Relaxed structures from a DFT study of these cases:
- a 2-atom Re cluster on bare wurtzite ZnO(10-10)
- a single Re adatom on bare wurtzite ZnO(10-10)
- a 3-atom Re cluster on bare wurtzite ZnO(10-10)
- a 4-atom Re cluster on bare wurtzite ZnO(10-10)
- a 5-atom Re cluster on bare wurtzite ZnO(10-10)
- a 6-atom Re cluster on bare wurtzite ZnO(10-10)

They can include metastable forms and reference structures, such as a clean host or a free molecule. Learned potentials proposed many of the starting structures, and made any amorphous part.

A slab (O64Re3Zn64, net moment 1 μB), relaxed in PBEsol with the first 64 atoms held:
131
Lattice="12.9027 0 0 0 10.3924 0 0 0 27.8" pbc="T T F"
O 1.607 1.972 2
O 4.833 1.972 2
O 8.059 1.972 2
O 11.284 1.972 2
O 1.607 7.168 2
O 4.833 7.168 2
O 8.059 7.168 2
O 11.284 7.168 2
Zn 1.607 0.163 2.344
Zn 4.833 0.163 2.344
Zn 8.059 0.163 2.344
Zn 11.284 0.163 2.344
Zn 1.607 5.359 2.344
Zn 4.833 5.359 2.344
Zn 8.059 5.359 2.344
Zn 11.284 5.359 2.344
Zn 3.22 2.578 2.815
Zn 6.446 2.578 2.815
Zn 9.671 2.578 2.815
Zn 12.897 2.578 2.815
Zn 3.22 7.774 2.815
Zn 6.446 7.774 2.815
Zn 9.671 7.774 2.815
Zn 12.897 7.774 2.815
O 3.22 4.541 2.964
O 6.446 4.541 2.964
O 9.671 4.541 2.964
O 12.897 4.541 2.964
O 3.22 9.737 2.964
O 6.446 9.737 2.964
O 9.671 9.737 2.964
O 12.897 9.737 2.964
O 3.22 1.941 4.765
O 6.446 1.941 4.765
O 9.671 1.941 4.765
O 12.897 1.941 4.765
O 3.22 7.137 4.765
O 6.446 7.137 4.765
O 9.671 7.137 4.765
O 12.897 7.137 4.765
Zn 3.22 5.179 4.878
Zn 6.446 5.179 4.878
Zn 9.671 5.179 4.878
Zn 12.897 5.179 4.878
Zn 3.22 10.376 4.878
Zn 6.446 10.376 4.878
Zn 9.671 10.376 4.878
Zn 12.897 10.376 4.878
Zn 1.607 2.556 5.675
Zn 4.833 2.556 5.675
Zn 8.059 2.556 5.675
Zn 11.284 2.556 5.675
Zn 1.607 7.752 5.675
Zn 4.833 7.752 5.675
Zn 8.059 7.752 5.675
Zn 11.284 7.752 5.675
O 1.607 4.53 5.758
O 4.833 4.53 5.758
O 8.059 4.53 5.758
O 11.284 4.53 5.758
O 1.607 9.726 5.758
O 4.833 9.726 5.758
O 8.059 9.726 5.758
O 11.284 9.726 5.758
O 4.845 7.124 7.549
O 8.046 7.124 7.55
O 1.598 1.929 7.561
O 11.293 1.929 7.561
O 4.827 1.958 7.573
O 8.064 1.958 7.573
Zn 1.605 5.167 7.642
Zn 4.835 5.17 7.629
Zn 8.056 5.17 7.629
Zn 11.286 5.167 7.642
O 1.63 7.133 7.578
O 11.261 7.133 7.578
Zn 1.597 10.334 7.644
Zn 11.294 10.334 7.644
Zn 4.81 10.361 7.63
Zn 8.081 10.361 7.63
Zn 6.446 2.521 8.474
Zn 3.2 2.558 8.453
Zn 9.691 2.558 8.453
Zn 12.897 2.583 8.451
Zn 3.268 7.776 8.508
Zn 9.623 7.776 8.508
Zn 12.897 7.752 8.461
Zn 6.446 7.854 8.453
O 3.215 9.74 8.546
O 9.677 9.741 8.546
O 6.446 9.813 8.515
O 3.239 4.527 8.585
O 6.446 4.506 8.633
O 9.652 4.527 8.585
O 12.897 4.545 8.584
O 12.897 9.717 8.565
Zn 6.447 5.389 10.332
O 6.446 7.274 10.287
O 3.181 1.886 10.364
O 6.446 1.887 10.41
O 9.71 1.886 10.364
O 12.897 1.919 10.36
Zn 3.092 5.234 10.437
Zn 9.799 5.234 10.437
O 12.897 7.121 10.392
O 3.25 7.151 10.394
O 9.641 7.151 10.394
Zn 6.446 10.184 10.496
Zn 3.23 10.264 10.508
Zn 9.662 10.264 10.508
Zn 12.897 10.34 10.513
Zn 12.897 5.168 10.55
Zn 4.804 2.546 11.007
Zn 8.087 2.546 11.007
Zn 1.591 2.732 10.994
Zn 11.3 2.732 10.994
Zn 1.626 7.955 10.987
Zn 11.266 7.955 10.987
O 4.826 9.713 11.339
O 8.065 9.713 11.339
O 1.606 4.535 11.388
O 11.285 4.535 11.388
O 1.598 9.764 11.357
O 11.293 9.764 11.357
O 4.69 4.395 11.511
O 8.201 4.396 11.51
Zn 4.875 7.839 11.582
Zn 8.016 7.839 11.582
Re 5.271 5.649 12.855
Re 7.62 5.649 12.856
Re 6.446 5.78 14.78

A slab (O64Re3Zn64, net moment 1 μB), relaxed in rev-vdW-DF2 with the first 64 atoms held:
131
Lattice="12.9027 0 0 0 10.3924 0 0 0 27.8" pbc="T T F"
O 1.607 1.972 2
O 4.833 1.972 2
O 8.059 1.972 2
O 11.284 1.972 2
O 1.607 7.168 2
O 4.833 7.168 2
O 8.059 7.168 2
O 11.284 7.168 2
Zn 1.607 0.163 2.344
Zn 4.833 0.163 2.344
Zn 8.059 0.163 2.344
Zn 11.284 0.163 2.344
Zn 1.607 5.359 2.344
Zn 4.833 5.359 2.344
Zn 8.059 5.359 2.344
Zn 11.284 5.359 2.344
Zn 3.22 2.578 2.815
Zn 6.446 2.578 2.815
Zn 9.671 2.578 2.815
Zn 12.897 2.578 2.815
Zn 3.22 7.774 2.815
Zn 6.446 7.774 2.815
Zn 9.671 7.774 2.815
Zn 12.897 7.774 2.815
O 3.22 4.541 2.964
O 6.446 4.541 2.964
O 9.671 4.541 2.964
O 12.897 4.541 2.964
O 3.22 9.737 2.964
O 6.446 9.737 2.964
O 9.671 9.737 2.964
O 12.897 9.737 2.964
O 3.22 1.941 4.765
O 6.446 1.941 4.765
O 9.671 1.941 4.765
O 12.897 1.941 4.765
O 3.22 7.137 4.765
O 6.446 7.137 4.765
O 9.671 7.137 4.765
O 12.897 7.137 4.765
Zn 3.22 5.179 4.878
Zn 6.446 5.179 4.878
Zn 9.671 5.179 4.878
Zn 12.897 5.179 4.878
Zn 3.22 10.376 4.878
Zn 6.446 10.376 4.878
Zn 9.671 10.376 4.878
Zn 12.897 10.376 4.878
Zn 1.607 2.556 5.675
Zn 4.833 2.556 5.675
Zn 8.059 2.556 5.675
Zn 11.284 2.556 5.675
Zn 1.607 7.752 5.675
Zn 4.833 7.752 5.675
Zn 8.059 7.752 5.675
Zn 11.284 7.752 5.675
O 1.607 4.53 5.758
O 4.833 4.53 5.758
O 8.059 4.53 5.758
O 11.284 4.53 5.758
O 1.607 9.726 5.758
O 4.833 9.726 5.758
O 8.059 9.726 5.758
O 11.284 9.726 5.758
O 1.597 1.932 7.583
O 11.294 1.932 7.583
O 4.825 1.952 7.59
O 8.066 1.952 7.59
O 1.63 7.137 7.602
O 4.847 7.129 7.576
O 8.044 7.129 7.576
O 11.261 7.137 7.602
Zn 1.604 5.161 7.666
Zn 4.835 5.164 7.651
Zn 8.057 5.164 7.651
Zn 11.288 5.161 7.666
Zn 1.596 10.326 7.668
Zn 4.812 10.345 7.654
Zn 8.079 10.345 7.654
Zn 11.295 10.326 7.668
Zn 3.202 2.546 8.506
Zn 6.446 2.506 8.518
Zn 9.689 2.546 8.507
Zn 12.897 2.576 8.51
Zn 12.897 7.74 8.524
Zn 6.446 7.825 8.541
O 3.238 4.527 8.636
O 9.653 4.527 8.636
O 12.897 4.551 8.649
Zn 3.269 7.764 8.571
Zn 9.622 7.764 8.571
O 3.214 9.743 8.605
O 9.678 9.743 8.606
O 12.897 9.719 8.624
O 6.446 9.801 8.576
O 6.446 4.5 8.665
O 3.186 1.896 10.438
O 9.706 1.896 10.439
O 12.897 1.925 10.437
Zn 6.447 5.344 10.406
O 6.446 7.242 10.395
O 6.446 1.893 10.473
Zn 3.104 5.224 10.504
Zn 9.788 5.224 10.504
O 12.897 7.125 10.474
O 3.258 7.153 10.475
O 9.633 7.153 10.476
Zn 12.897 5.16 10.638
Zn 6.446 10.184 10.568
Zn 3.231 10.26 10.582
Zn 9.66 10.26 10.582
Zn 12.897 10.332 10.588
Zn 4.808 2.538 11.137
Zn 8.083 2.538 11.136
Zn 1.593 2.711 11.142
Zn 11.298 2.711 11.142
Zn 1.632 7.937 11.136
Zn 11.259 7.937 11.137
O 1.62 4.537 11.5
O 11.271 4.537 11.501
O 4.829 9.725 11.451
O 8.062 9.726 11.452
O 1.599 9.767 11.47
O 11.292 9.767 11.47
O 4.745 4.426 11.577
O 8.145 4.426 11.576
Zn 4.878 7.843 11.732
Zn 8.013 7.843 11.733
Re 5.269 5.64 13.016
Re 7.624 5.64 13.017
Re 6.447 5.712 14.958

A slab (O64Re4Zn64, net moment 1.5 μB), relaxed in r2SCAN+rVV10 with the first 64 atoms held:
132
Lattice="12.9027 0 0 0 10.3924 0 0 0 27.8" pbc="T T F"
O 1.607 1.972 2
O 4.833 1.972 2
O 8.059 1.972 2
O 11.284 1.972 2
O 1.607 7.168 2
O 4.833 7.168 2
O 8.059 7.168 2
O 11.284 7.168 2
Zn 1.607 0.163 2.344
Zn 4.833 0.163 2.344
Zn 8.059 0.163 2.344
Zn 11.284 0.163 2.344
Zn 1.607 5.359 2.344
Zn 4.833 5.359 2.344
Zn 8.059 5.359 2.344
Zn 11.284 5.359 2.344
Zn 3.22 2.578 2.815
Zn 6.446 2.578 2.815
Zn 9.671 2.578 2.815
Zn 12.897 2.578 2.815
Zn 3.22 7.774 2.815
Zn 6.446 7.774 2.815
Zn 9.671 7.774 2.815
Zn 12.897 7.774 2.815
O 3.22 4.541 2.964
O 6.446 4.541 2.964
O 9.671 4.541 2.964
O 12.897 4.541 2.964
O 3.22 9.737 2.964
O 6.446 9.737 2.964
O 9.671 9.737 2.964
O 12.897 9.737 2.964
O 3.22 1.941 4.765
O 6.446 1.941 4.765
O 9.671 1.941 4.765
O 12.897 1.941 4.765
O 3.22 7.137 4.765
O 6.446 7.137 4.765
O 9.671 7.137 4.765
O 12.897 7.137 4.765
Zn 3.22 5.179 4.878
Zn 6.446 5.179 4.878
Zn 9.671 5.179 4.878
Zn 12.897 5.179 4.878
Zn 3.22 10.376 4.878
Zn 6.446 10.376 4.878
Zn 9.671 10.376 4.878
Zn 12.897 10.376 4.878
Zn 1.607 2.556 5.675
Zn 4.833 2.556 5.675
Zn 8.059 2.556 5.675
Zn 11.284 2.556 5.675
Zn 1.607 7.752 5.675
Zn 4.833 7.752 5.675
Zn 8.059 7.752 5.675
Zn 11.284 7.752 5.675
O 1.607 4.53 5.758
O 4.833 4.53 5.758
O 8.059 4.53 5.758
O 11.284 4.53 5.758
O 1.607 9.726 5.758
O 4.833 9.726 5.758
O 8.059 9.726 5.758
O 11.284 9.726 5.758
O 1.631 7.109 7.519
O 4.856 7.106 7.543
O 8.035 7.107 7.545
O 11.255 7.107 7.515
O 4.828 1.923 7.583
O 8.066 1.921 7.582
O 1.598 1.959 7.584
O 11.296 1.96 7.585
Zn 1.588 5.139 7.641
Zn 4.83 5.133 7.642
Zn 8.062 5.134 7.642
Zn 11.305 5.138 7.642
Zn 4.846 10.338 7.648
Zn 1.621 10.388 7.619
Zn 11.268 10.39 7.619
Zn 8.051 10.336 7.651
Zn 12.892 7.909 8.195
Zn 3.241 7.803 8.356
Zn 9.651 7.805 8.359
Zn 3.22 2.544 8.483
Zn 9.673 2.542 8.484
Zn 12.899 2.529 8.523
Zn 6.448 2.572 8.458
Zn 6.445 7.731 8.475
O 3.197 4.508 8.584
O 6.446 4.532 8.588
O 9.694 4.506 8.582
O 6.447 9.701 8.588
O 3.198 9.759 8.599
O 9.697 9.761 8.608
O 12.896 9.843 8.6
O 12.899 4.497 8.658
O 12.878 7.197 9.966
O 3.318 7.111 10.21
O 9.567 7.117 10.212
O 3.147 1.921 10.442
O 6.449 1.898 10.375
O 9.745 1.917 10.443
Zn 9.558 5.178 10.447
O 6.439 7.104 10.408
O 12.901 1.95 10.521
Zn 6.444 5.133 10.548
Zn 3.334 5.173 10.452
Zn 12.896 5.293 10.46
Zn 3.19 10.328 10.53
Zn 6.448 10.328 10.53
Zn 9.706 10.323 10.546
Zn 12.892 10.331 10.532
Zn 1.611 7.621 10.894
Zn 11.259 7.637 10.924
Zn 4.83 2.67 11.021
Zn 8.067 2.676 11.022
Zn 8.045 7.948 11.014
Zn 4.833 7.953 11.012
Zn 1.606 2.82 11.116
Zn 11.289 2.815 11.108
O 4.835 4.487 11.374
O 8.057 4.493 11.372
O 4.807 9.765 11.37
O 8.084 9.76 11.375
O 1.68 4.681 11.537
O 11.213 4.68 11.515
O 1.58 9.599 11.491
O 11.319 9.612 11.525
Re 1.096 6.141 12.973
Re 11.78 6.122 12.972
Re 1.127 8.537 13.206
Re 11.811 8.519 13.228

A slab (O64Re4Zn64), relaxed in r2SCAN+rVV10 with the first 64 atoms held:
132
Lattice="12.9027 0 0 0 10.3924 0 0 0 27.8" pbc="T T F"
O 1.607 1.972 2
O 4.833 1.972 2
O 8.059 1.972 2
O 11.284 1.972 2
O 1.607 7.168 2
O 4.833 7.168 2
O 8.059 7.168 2
O 11.284 7.168 2
Zn 1.607 0.163 2.344
Zn 4.833 0.163 2.344
Zn 8.059 0.163 2.344
Zn 11.284 0.163 2.344
Zn 1.607 5.359 2.344
Zn 4.833 5.359 2.344
Zn 8.059 5.359 2.344
Zn 11.284 5.359 2.344
Zn 3.22 2.578 2.815
Zn 6.446 2.578 2.815
Zn 9.671 2.578 2.815
Zn 12.897 2.578 2.815
Zn 3.22 7.774 2.815
Zn 6.446 7.774 2.815
Zn 9.671 7.774 2.815
Zn 12.897 7.774 2.815
O 3.22 4.541 2.964
O 6.446 4.541 2.964
O 9.671 4.541 2.964
O 12.897 4.541 2.964
O 3.22 9.737 2.964
O 6.446 9.737 2.964
O 9.671 9.737 2.964
O 12.897 9.737 2.964
O 3.22 1.941 4.765
O 6.446 1.941 4.765
O 9.671 1.941 4.765
O 12.897 1.941 4.765
O 3.22 7.137 4.765
O 6.446 7.137 4.765
O 9.671 7.137 4.765
O 12.897 7.137 4.765
Zn 3.22 5.179 4.878
Zn 6.446 5.179 4.878
Zn 9.671 5.179 4.878
Zn 12.897 5.179 4.878
Zn 3.22 10.376 4.878
Zn 6.446 10.376 4.878
Zn 9.671 10.376 4.878
Zn 12.897 10.376 4.878
Zn 1.607 2.556 5.675
Zn 4.833 2.556 5.675
Zn 8.059 2.556 5.675
Zn 11.284 2.556 5.675
Zn 1.607 7.752 5.675
Zn 4.833 7.752 5.675
Zn 8.059 7.752 5.675
Zn 11.284 7.752 5.675
O 1.607 4.53 5.758
O 4.833 4.53 5.758
O 8.059 4.53 5.758
O 11.284 4.53 5.758
O 1.607 9.726 5.758
O 4.833 9.726 5.758
O 8.059 9.726 5.758
O 11.284 9.726 5.758
O 1.557 7.108 7.52
O 4.833 7.149 7.533
O 8.109 7.107 7.52
O 1.602 1.923 7.561
O 4.833 1.935 7.55
O 8.064 1.923 7.561
O 11.284 1.91 7.554
Zn 1.601 5.146 7.645
Zn 8.065 5.146 7.645
Zn 4.833 5.184 7.629
O 11.284 7.132 7.605
Zn 4.833 10.367 7.614
Zn 11.284 5.161 7.662
Zn 1.593 10.341 7.652
Zn 8.073 10.341 7.652
Zn 11.284 10.312 7.654
Zn 3.164 7.835 8.323
Zn 6.502 7.835 8.323
Zn 3.219 2.545 8.437
Zn 6.446 2.545 8.437
Zn 9.683 2.563 8.448
Zn 12.886 2.563 8.448
O 3.241 4.498 8.549
O 6.424 4.497 8.549
O 0 9.698 8.545
O 9.665 9.698 8.546
O 0.002 4.524 8.588
O 9.663 4.524 8.588
Zn 0.013 7.729 8.556
Zn 9.653 7.729 8.556
O 3.251 9.78 8.588
O 6.414 9.78 8.589
O 3.105 7.047 10.081
O 6.562 7.048 10.081
O 9.687 1.851 10.34
O 12.881 1.851 10.34
O 3.229 1.956 10.361
O 6.436 1.956 10.362
Zn 3.086 5.138 10.415
Zn 6.58 5.139 10.415
O 0.067 7.134 10.47
O 9.598 7.134 10.471
Zn 0.01 10.246 10.509
Zn 9.655 10.246 10.509
Zn 3.205 10.354 10.511
Zn 6.459 10.354 10.512
Zn 0.002 5.177 10.557
Zn 9.664 5.177 10.557
Zn 4.834 7.455 10.714
Zn 1.557 2.662 10.983
Zn 8.109 2.661 10.983
Zn 11.284 2.698 10.958
Zn 11.285 7.864 11.028
Zn 4.832 2.624 11.115
O 11.284 4.505 11.323
O 1.642 9.685 11.282
O 8.023 9.687 11.285
O 11.284 9.697 11.325
O 1.609 4.466 11.376
O 8.057 4.465 11.375
Zn 1.75 7.768 11.442
Zn 7.917 7.769 11.442
O 4.833 4.516 11.55
O 4.831 10.383 11.768
Re 4.831 8.78 12.815
Re 4.833 6.006 12.888
Re 3.157 7.389 13.597
Re 6.507 7.393 13.597

A slab (O64Re4Zn64, net moment 0.8 μB), relaxed in r2SCAN+rVV10 with the first 64 atoms held:
132
Lattice="12.9027 0 0 0 10.3924 0 0 0 27.8" pbc="T T F"
O 1.607 1.972 2
O 4.833 1.972 2
O 8.059 1.972 2
O 11.284 1.972 2
O 1.607 7.168 2
O 4.833 7.168 2
O 8.059 7.168 2
O 11.284 7.168 2
Zn 1.607 0.163 2.344
Zn 4.833 0.163 2.344
Zn 8.059 0.163 2.344
Zn 11.284 0.163 2.344
Zn 1.607 5.359 2.344
Zn 4.833 5.359 2.344
Zn 8.059 5.359 2.344
Zn 11.284 5.359 2.344
Zn 3.22 2.578 2.815
Zn 6.446 2.578 2.815
Zn 9.671 2.578 2.815
Zn 12.897 2.578 2.815
Zn 3.22 7.774 2.815
Zn 6.446 7.774 2.815
Zn 9.671 7.774 2.815
Zn 12.897 7.774 2.815
O 3.22 4.541 2.964
O 6.446 4.541 2.964
O 9.671 4.541 2.964
O 12.897 4.541 2.964
O 3.22 9.737 2.964
O 6.446 9.737 2.964
O 9.671 9.737 2.964
O 12.897 9.737 2.964
O 3.22 1.941 4.765
O 6.446 1.941 4.765
O 9.671 1.941 4.765
O 12.897 1.941 4.765
O 3.22 7.137 4.765
O 6.446 7.137 4.765
O 9.671 7.137 4.765
O 12.897 7.137 4.765
Zn 3.22 5.179 4.878
Zn 6.446 5.179 4.878
Zn 9.671 5.179 4.878
Zn 12.897 5.179 4.878
Zn 3.22 10.376 4.878
Zn 6.446 10.376 4.878
Zn 9.671 10.376 4.878
Zn 12.897 10.376 4.878
Zn 1.607 2.556 5.675
Zn 4.833 2.556 5.675
Zn 8.059 2.556 5.675
Zn 11.284 2.556 5.675
Zn 1.607 7.752 5.675
Zn 4.833 7.752 5.675
Zn 8.059 7.752 5.675
Zn 11.284 7.752 5.675
O 1.607 4.53 5.758
O 4.833 4.53 5.758
O 8.059 4.53 5.758
O 11.284 4.53 5.758
O 1.607 9.726 5.758
O 4.833 9.726 5.758
O 8.059 9.726 5.758
O 11.284 9.726 5.758
O 1.581 7.101 7.503
O 4.858 7.108 7.529
O 8.104 7.089 7.531
Zn 1.556 0.01 7.621
Zn 4.876 0.023 7.602
O 8.032 1.919 7.581
O 11.288 1.921 7.569
O 1.606 1.981 7.589
O 4.817 1.988 7.587
Zn 1.608 5.145 7.63
Zn 4.837 5.138 7.636
Zn 8.045 5.118 7.647
Zn 11.322 5.143 7.648
O 11.33 7.113 7.572
Zn 11.265 10.329 7.647
Zn 8.037 10.335 7.659
Zn 3.199 7.961 8.155
Zn 6.491 7.795 8.333
Zn 9.666 2.555 8.448
Zn 9.706 7.732 8.44
Zn 3.208 2.524 8.54
Zn 6.436 2.521 8.517
Zn 12.881 2.568 8.485
O 9.687 4.517 8.53
Zn 0.042 7.757 8.497
O 3.236 9.897 8.518
O 3.217 4.515 8.645
O 6.414 4.493 8.631
O 6.398 9.735 8.632
O 9.645 9.696 8.561
O 12.892 9.722 8.556
O 0.043 4.538 8.656
O 3.139 7.366 9.946
O 6.652 7.068 10.18
O 9.659 1.878 10.35
Zn 3.204 5.463 10.304
O 6.346 1.822 10.441
O 12.883 1.903 10.38
O 0.052 7.109 10.395
O 9.719 7.102 10.367
O 3.239 1.935 10.523
Zn 6.654 5.137 10.499
Zn 9.711 5.136 10.462
Zn 3.218 10.239 10.469
Zn 9.63 10.316 10.503
Zn 12.881 10.304 10.502
Zn 12.853 5.159 10.559
Zn 6.294 10.224 10.614
Zn 4.904 7.496 10.766
Zn 8.014 2.6 11.01
Zn 11.251 2.697 11.015
Zn 11.339 7.915 11.002
Zn 8.14 7.965 10.984
Zn 1.569 2.539 11.206
Zn 4.817 2.734 11.174
O 8.179 4.415 11.32
O 11.27 4.51 11.347
Zn 1.68 7.84 11.313
O 11.25 9.73 11.325
O 1.603 9.754 11.332
O 7.984 9.758 11.368
O 4.683 9.364 11.594
O 5.502 4.268 12.04
O 1.071 4.138 12.117
Re 4.353 5.669 12.621
Re 2.037 5.638 12.761
Re 3.768 7.993 12.977
Re 2.787 6.815 14.601

A slab (O64Re4Zn64), relaxed in r2SCAN+rVV10 with the first 64 atoms held:
132
Lattice="12.9027 0 0 0 10.3924 0 0 0 27.8" pbc="T T F"
O 1.607 1.972 2
O 4.833 1.972 2
O 8.059 1.972 2
O 11.284 1.972 2
O 1.607 7.168 2
O 4.833 7.168 2
O 8.059 7.168 2
O 11.284 7.168 2
Zn 1.607 0.163 2.344
Zn 4.833 0.163 2.344
Zn 8.059 0.163 2.344
Zn 11.284 0.163 2.344
Zn 1.607 5.359 2.344
Zn 4.833 5.359 2.344
Zn 8.059 5.359 2.344
Zn 11.284 5.359 2.344
Zn 3.22 2.578 2.815
Zn 6.446 2.578 2.815
Zn 9.671 2.578 2.815
Zn 12.897 2.578 2.815
Zn 3.22 7.774 2.815
Zn 6.446 7.774 2.815
Zn 9.671 7.774 2.815
Zn 12.897 7.774 2.815
O 3.22 4.541 2.964
O 6.446 4.541 2.964
O 9.671 4.541 2.964
O 12.897 4.541 2.964
O 3.22 9.737 2.964
O 6.446 9.737 2.964
O 9.671 9.737 2.964
O 12.897 9.737 2.964
O 3.22 1.941 4.765
O 6.446 1.941 4.765
O 9.671 1.941 4.765
O 12.897 1.941 4.765
O 3.22 7.137 4.765
O 6.446 7.137 4.765
O 9.671 7.137 4.765
O 12.897 7.137 4.765
Zn 3.22 5.179 4.878
Zn 6.446 5.179 4.878
Zn 9.671 5.179 4.878
Zn 12.897 5.179 4.878
Zn 3.22 10.376 4.878
Zn 6.446 10.376 4.878
Zn 9.671 10.376 4.878
Zn 12.897 10.376 4.878
Zn 1.607 2.556 5.675
Zn 4.833 2.556 5.675
Zn 8.059 2.556 5.675
Zn 11.284 2.556 5.675
Zn 1.607 7.752 5.675
Zn 4.833 7.752 5.675
Zn 8.059 7.752 5.675
Zn 11.284 7.752 5.675
O 1.607 4.53 5.758
O 4.833 4.53 5.758
O 8.059 4.53 5.758
O 11.284 4.53 5.758
O 1.607 9.726 5.758
O 4.833 9.726 5.758
O 8.059 9.726 5.758
O 11.284 9.726 5.758
O 1.581 7.118 7.529
O 4.876 7.108 7.521
O 11.261 7.105 7.547
O 8.055 1.922 7.585
O 11.294 1.934 7.589
O 1.609 1.958 7.585
O 4.822 1.958 7.588
Zn 1.617 5.145 7.629
Zn 4.825 5.138 7.63
Zn 8.072 5.133 7.636
Zn 11.287 5.13 7.644
O 8.084 7.108 7.551
Zn 1.593 10.39 7.617
Zn 4.851 10.389 7.619
Zn 11.261 10.351 7.641
Zn 8.06 10.338 7.654
Zn 3.234 7.912 8.17
Zn 6.477 7.808 8.369
Zn 12.866 7.808 8.357
Zn 3.212 2.52 8.522
Zn 6.447 2.536 8.487
Zn 9.671 2.57 8.469
Zn 12.901 2.561 8.494
Zn 9.674 7.743 8.47
O 0.023 4.527 8.606
O 3.22 4.492 8.625
O 6.432 4.505 8.576
O 9.676 4.534 8.604
O 9.667 9.713 8.604
O 0.008 9.765 8.596
O 3.222 9.837 8.617
O 6.413 9.761 8.636
O 3.253 7.174 9.95
O 6.547 7.13 10.247
O 12.808 7.126 10.236
O 9.673 1.914 10.395
Zn 6.599 5.182 10.411
Zn 3.218 5.258 10.401
O 9.685 7.111 10.405
Zn 12.871 0.001 10.487
O 6.386 1.918 10.458
O 0.068 1.975 10.468
O 3.193 1.983 10.541
Zn 12.786 5.185 10.466
Zn 9.659 10.346 10.545
Zn 3.239 10.382 10.523
Zn 9.684 5.142 10.557
Zn 6.412 10.331 10.568
Zn 1.628 7.66 10.805
Zn 4.85 7.693 10.883
Zn 8.056 2.694 11.046
Zn 8.092 7.961 11.017
Zn 11.278 7.973 11.012
Zn 11.277 2.705 11.054
Zn 4.832 2.784 11.117
Zn 1.599 2.876 11.178
O 8.066 4.515 11.398
O 11.293 4.524 11.415
O 8.026 9.766 11.406
O 11.308 9.781 11.392
O 4.924 4.671 11.508
O 1.6 9.644 11.456
O 1.564 4.779 11.627
O 4.765 9.596 11.617
Re 4.414 6.086 12.889
Re 2.217 6.242 12.973
Re 1.937 8.631 13.142
Re 4.15 8.481 13.251

A slab (O64Re4Zn64, net moment 1.8 μB), relaxed in r2SCAN+rVV10 with the first 64 atoms held:
132
Lattice="12.9027 0 0 0 10.3924 0 0 0 27.8" pbc="T T F"
O 1.607 1.972 2
O 4.833 1.972 2
O 8.059 1.972 2
O 11.284 1.972 2
O 1.607 7.168 2
O 4.833 7.168 2
O 8.059 7.168 2
O 11.284 7.168 2
Zn 1.607 0.163 2.344
Zn 4.833 0.163 2.344
Zn 8.059 0.163 2.344
Zn 11.284 0.163 2.344
Zn 1.607 5.359 2.344
Zn 4.833 5.359 2.344
Zn 8.059 5.359 2.344
Zn 11.284 5.359 2.344
Zn 3.22 2.578 2.815
Zn 6.446 2.578 2.815
Zn 9.671 2.578 2.815
Zn 12.897 2.578 2.815
Zn 3.22 7.774 2.815
Zn 6.446 7.774 2.815
Zn 9.671 7.774 2.815
Zn 12.897 7.774 2.815
O 3.22 4.541 2.964
O 6.446 4.541 2.964
O 9.671 4.541 2.964
O 12.897 4.541 2.964
O 3.22 9.737 2.964
O 6.446 9.737 2.964
O 9.671 9.737 2.964
O 12.897 9.737 2.964
O 3.22 1.941 4.765
O 6.446 1.941 4.765
O 9.671 1.941 4.765
O 12.897 1.941 4.765
O 3.22 7.137 4.765
O 6.446 7.137 4.765
O 9.671 7.137 4.765
O 12.897 7.137 4.765
Zn 3.22 5.179 4.878
Zn 6.446 5.179 4.878
Zn 9.671 5.179 4.878
Zn 12.897 5.179 4.878
Zn 3.22 10.376 4.878
Zn 6.446 10.376 4.878
Zn 9.671 10.376 4.878
Zn 12.897 10.376 4.878
Zn 1.607 2.556 5.675
Zn 4.833 2.556 5.675
Zn 8.059 2.556 5.675
Zn 11.284 2.556 5.675
Zn 1.607 7.752 5.675
Zn 4.833 7.752 5.675
Zn 8.059 7.752 5.675
Zn 11.284 7.752 5.675
O 1.607 4.53 5.758
O 4.833 4.53 5.758
O 8.059 4.53 5.758
O 11.284 4.53 5.758
O 1.607 9.726 5.758
O 4.833 9.726 5.758
O 8.059 9.726 5.758
O 11.284 9.726 5.758
O 1.631 7.109 7.518
O 4.856 7.106 7.543
O 8.035 7.107 7.544
O 11.255 7.107 7.515
O 4.827 1.923 7.582
O 8.066 1.921 7.582
O 1.598 1.958 7.584
O 11.296 1.96 7.585
Zn 1.588 5.139 7.642
Zn 4.83 5.133 7.643
Zn 8.062 5.134 7.642
Zn 11.304 5.138 7.643
Zn 4.845 10.338 7.649
Zn 1.621 10.388 7.619
Zn 11.268 10.389 7.619
Zn 8.051 10.336 7.651
Zn 12.892 7.907 8.197
Zn 3.241 7.803 8.356
Zn 9.651 7.804 8.359
Zn 3.219 2.544 8.483
Zn 9.673 2.542 8.484
Zn 12.899 2.528 8.524
Zn 6.447 2.571 8.458
Zn 6.445 7.731 8.475
O 3.197 4.507 8.583
O 6.446 4.531 8.587
O 9.694 4.506 8.581
O 6.447 9.701 8.587
O 3.198 9.758 8.598
O 9.697 9.76 8.607
O 12.896 9.842 8.6
O 12.899 4.497 8.657
O 12.88 7.195 9.967
O 3.319 7.11 10.208
O 9.567 7.116 10.211
O 3.146 1.919 10.441
O 6.449 1.897 10.374
O 9.745 1.916 10.442
Zn 9.559 5.177 10.447
O 6.44 7.103 10.407
O 12.9 1.949 10.521
Zn 6.444 5.132 10.547
Zn 3.333 5.172 10.452
Zn 12.898 5.291 10.46
Zn 3.19 10.326 10.53
Zn 6.448 10.327 10.529
Zn 9.706 10.322 10.546
Zn 12.891 10.329 10.533
Zn 1.611 7.618 10.898
Zn 11.261 7.636 10.925
Zn 4.829 2.67 11.021
Zn 8.066 2.675 11.021
Zn 8.046 7.947 11.014
Zn 4.833 7.951 11.012
Zn 1.606 2.818 11.118
Zn 11.289 2.813 11.11
O 4.835 4.486 11.373
O 8.057 4.492 11.371
O 4.807 9.764 11.369
O 8.084 9.759 11.373
O 1.68 4.68 11.534
O 11.214 4.679 11.513
O 1.579 9.597 11.489
O 11.317 9.61 11.524
Re 1.097 6.138 12.978
Re 11.78 6.12 12.972
Re 1.125 8.535 13.206
Re 11.809 8.517 13.23
